Crystal & Case & Method & Remark & Total electron-impact ionization cross section at 10 eV [Å²] \\
\hline
gaseous Ni(CO)2(PF3) & name: dicarbonyl(trifluorophosphine)nickel & binary-encounter-Bethe (BEB) theory on Hartree-Fock orbitals with an ωB97M-V threshold & not checked against measurements; its ionization threshold is unsure & 0.0783 \\